Computed values

crystal	system	theory	remark	intrinsic coercive field from the path's steepest slope (forward) [MV/cm]	intrinsic coercive field from the path's steepest slope (backward) [MV/cm]
w-Al0.67Sc0.33N:La with La at 16.7% of cation sites	(0001) epitaxial film, biaxial strain of -2%, alloy modelled by one Al24Sc16La8N48 SQS, spatially uniform P reversal passing through hexagonal BN-like layers	DFT (r2SCAN)	the same calculation in r2SCAN+rVV10 missed its lab check; real films switch at far lower fields	33.9	31.4
Pca2_1 HfO2:Si with 3.12% Si on the cation sublattice and 3.12% uncompensated O vacancies on the O sublattice	zero stress, one Hf31SiO62 SQS supercell, coherent switching path through the t-phase	DFT (LDA)	the same calculation in r2SCAN+rVV10 missed its lab check; the tetragonal structure is distorted; real films switch at far lower fields	20.9	16.4
wurtzite GaN doped with 41.7% Sc on the cation sites, with the dopants aligned in continuous columns along the c axis	Ga28Sc20N48 cell at zero stress, uniform ferroelectric switching through the h-BN-like structure	DFT (r2SCAN)	the same calculation in r2SCAN+rVV10 missed its lab check; real films switch at far lower fields	18.4	18.5
polar o-Hf0.5Zr0.5O2 with 6.25% of the cations replaced by Ti	(111) layer under equibiaxial strain of -1%, one Hf15Zr15Ti2O64 special quasi-random cell, domain-wall-free switching with interchange of spacer and polar sublayers	r²SCAN+rVV10	this method missed its lab check; another path to the same state is lower; real films switch at far lower fields	10.9	10.5